First-principles data

RPBE//rev-vdW-DF2 predicts that the elementary step CCHCHCHCCHC* + O* → CCHCCHCHCC* + OH* on Ru(10-11) has a barrier height from the separately adsorbed reactants of 1.84 eV.